Computed values

When the reaction of adsorbed Mo(NH)F₂ to form adsorbed Mo(HF)NF at the molybdenum/nitrogen-terminated (001) face of beta-phase Mo₂N is calculated with optB88-vdW//rev-vdW-DF2 (remark: the same calculation in rev-vdW-DF2 missed its lab check; no saddle, and the path may rise further; the top lies below the separated reactants or products), the forward barrier on the proposed reaction coordinate, measured from the adsorbed reactant is 1.59 eV.
When the reaction Al(Me-amd)(CH3)* → Al(Me-amd)* + CH3* on Rh(111) (Me-amd: N,N'-dimethylacetamidinate) is calculated with r²SCAN+rVV10//rev-vdW-DF2 (remark: the same calculation in rev-vdW-DF2 missed its lab check; no saddle, as the path falls straight to the products; the slab's lower magnetic state isn't used), the forward barrier on the proposed reaction coordinate, measured from the adsorbed reactant is 0.81 eV.
When the reaction AlH(CH3)F* → Al(CH3)F* + H* on Al/Ir-terminated IrAl(110) is calculated with rev-vdW-DF2 (remark: this method missed its lab check; a bond is so stretched that an adsorbate may be little more than its pieces; no saddle was found on the path), the forward barrier on the proposed reaction coordinate, measured from the adsorbed reactant is 0.21 eV.
We ran RPBE//rev-vdW-DF2 on the reaction Ru(C2H5)(Cp)* → Ru(Cp)* + C2H5* on Ru(0001) (remark: no saddle, as the path falls straight to the products) and found that its forward barrier on the proposed reaction coordinate, measured from the adsorbed reactant is 0.24 eV.
We ran RPBE//rev-vdW-DF2 on the reaction IrH(PF3)4* → Ir(PF3)4* + H* on Ir(111) (remark: no saddle, as the path falls straight to the products; further bonds break past the saddle; the reactant is unbound in this method, so this means little) and found that its forward barrier on the proposed reaction coordinate, measured from the adsorbed reactant is 0.97 eV.
We ran rev-vdW-DF2 on Br atom transfer from adsorbed AlH(CH₃)Br to the Al-terminated Al₃Ta(110) surface, leaving AlH(CH₃)* (remark: this method missed its lab check; no saddle was found on the path; the top lies below the separated reactants or products) and found that its forward barrier on the proposed reaction coordinate, measured from the adsorbed reactant is 0.30 eV and its peak energy of the proposed reaction pathway with respect to the gaseous reactant is -1.76 eV.
We ran optB88-vdW//rev-vdW-DF2 on the reaction Mo(C6H6)2* → Mo(cyclo[CCHCHCHCHCH])(C6H6)* + H* on Si-terminated tetragonal MoSi2(112) precovered with 15.7 Si per nm² (lateral cell area: 1.65 nm²) (remark: the same calculation in rev-vdW-DF2 missed its lab check on clean surfaces' barriers; the surface itself rearranges; the layer rearranges into a lower form than its reference; the search may have missed a lower arrangement of the layer; the layer is metastable; the barrier may be too low, as DFT didn't follow the whole path; no saddle, as the path falls straight to the products; the top lies below the separated reactants or products) and found that its forward barrier on the proposed reaction coordinate, measured from the adsorbed reactant is -0.41 eV and its peak energy of the proposed reaction pathway with respect to the gaseous reactant is -1.68 eV.
When the reaction Co(CH3CH(CH2)NC(CH3)NCH(CH3)CH3)(iPr-amd)* → Co(iPr-amd)* + CH3CH(CH2)NC(CH3)NCH(CH3)CH3* on Co(0001) (iPr-amd: N,N'-diisopropylacetamidinate) is calculated with rev-vdW-DF2 (remark: this method missed its lab check; the barrier may be far too high, as the path may not begin at the reactant's lowest pose; no saddle was found on the path), the forward barrier on the proposed reaction coordinate, measured from the adsorbed reactant is 1.18 eV.
When the reaction AlH2* → AlH* + H* on Mo(110) is calculated with rev-vdW-DF2 (remark: this method missed its lab check; no saddle, as the path falls straight to the products; the top lies below the separated reactants or products), the forward barrier on the proposed reaction coordinate, measured from the adsorbed reactant is -0.04 eV.
When the reaction cyclo[CH2CH2CH2CH2CH2CH2]* → cyclo[CH2CH2CH2CH2CH2CH]* + H* on Si-terminated Mo5Si3(110) is calculated with optB88-vdW//rev-vdW-DF2 (remark: the same calculation in rev-vdW-DF2 missed its lab check; no saddle was found on the path), the forward barrier on the proposed reaction coordinate, measured from the adsorbed reactant is 1.08 eV and the peak energy of the proposed reaction pathway with respect to the gaseous reactant is 0.47 eV.
We ran optB88-vdW//rev-vdW-DF2 on the surface dissociation step SiFI₂* + * → SiI₂* + F* on Ni/Si-terminated NiSi(111) (remark: the same calculation in rev-vdW-DF2 missed its lab check; no saddle was found on the path) and found that its forward barrier on the proposed reaction coordinate, measured from the adsorbed reactant is 0.50 eV.
We ran rev-vdW-DF2 on SiCl₂CH₂CHCH₂* -> SiClCH₂CHCH₂* + Cl* on RhSi(011) with the MnP structure, Si-terminated, in the b < a < c setting (remark: this method missed its lab check; no saddle, as the path falls straight to the products) and found that its forward barrier on the proposed reaction coordinate, measured from the adsorbed reactant is 0.04 eV.